Computed values

## Sr2Fe(CO3)F5 [P21/c, #14]
r²SCAN+U results
shear modulus μ: 25.0 GPa
modulus of elasticity in tension: 65.8 GPa
Poisson coefficient: 0.32
mass density: 3.98 g/cc
bulk modulus (K): 58.1 GPa
elastic anisotropy (universal index): 1.2

## intermetallic Mg3InGa7 [Cmcm, #63]
DFT (r2SCAN) results
real dielectric function ε_1(633 nm): -21
dielectric loss factor ε″ at 633 nm wavelength: 33

## YFe(AsO4)2 [I-4m2, #119]
r²SCAN+U shifted to the HSE06 gap results
n_∞: 1.95
ε_∞: 3.80
RI at 589 nm: 2.01
zero-frequency electronic birefringence Δn(0): 0.141
birefringence Δn at 589 nm: 0.157
Abbe number: 18

## BaN2F [Pmmn, #59]
DFT (r2SCAN) results
closest N–N contact distance: 1.17 Å
shortest Ba–F distance: 2.67 Å